Simulation summary

Crystal; Space group; Case; Method; Remark; Result
strontium zirconium aluminum oxide Sr3ZrAl2O9; #164; Sn atom occupying an Al lattice site, 1 in 4; PET-OMat-S (machine-learned potential); -; energy of substitution 2.18 eV
TiVO4; P21/m; (010) surface, 11.0 Å film; LDA+U; -; maximum spin magnetic moment on a single atom 1.718 Bohr magnetons
copper indium antimonide Cu2In2Sb; #12; (1 0 0)-oriented surface, 4.3 Å film; r2SCAN meta-GGA; -; DOS within ~0.2 eV of E_F 0.744 states/eV per atom
L12 Pt3Ti; #221; -; PBEsol+DMFT; -; "maximum dynamically screened moment of a d shell in the paramagnetic state 0.113 Bohr magnetons; largest instantaneous d-shell magnetic moment 1.555 Bohr magnetons"
rubidium potassium magnesium hydride RbKMgH4; #107; (1 0 0)-oriented surface, 4.1 Å film; sX-LDA; -; electron affinity (EA) 0.87 eV
WPd5Cu4 intermetallic; #123; (1 1 0)-oriented surface, 7.9 Å film; HSE06 hybrid DFT; -; DOS within ~0.2 eV of E_F 0.358 states/eV per atom
TaCo2Ni intermetallic; #119; (1 0 0)-oriented surface, 3.6 Å film; HSE06 hybrid DFT; doubtful: the cells may be in different spin or electronic states, so their differences needn't come from the stated change; vacuum work function 4.25 eV
ordered BaSn0.25Si0.5Ge2.25; #8; -; PET-MAD-S 1.6 (machine-learned potential); -; "aggregate shear-wave velocity V_S 2.100 km/s; Debye temperature from elastic wave velocities 234.3 K"
Y3NiCu2Al3 intermetallic; #189; -; HSEsol; -; DOS within ~0.2 eV of E_F 0.574 states/eV per atom
Ta5Rh4Pt intermetallic; #123; (1 1 0)-oriented surface, 4.0 Å film; r²SCAN+D3(BJ)+SOC; -; DOS within ~0.2 eV of E_F 0.892 states/eV per atom
Bi2O2Se; #139; Ga atom occupying a Bi lattice site, 25% Ga; DFT (PBEsol); -; "theoretical max. energy gap near E_F 0.428 eV; theoretical highest occupied to lowest unoccupied eigenvalue gap 0.428 eV"
hexagonal Co3N; -; Si atom occupying a Co lattice site, 1 in 18; DFT (PBEsol); -; "DOS within ~0.4 eV of E_F 1.138 states/eV per atom; near-E_F spin polarization -37.84 %; total magnetic moment per cell 11.47 Bohr magnetons; maximum spin magnetic moment on a single atom 0.919 Bohr magnetons"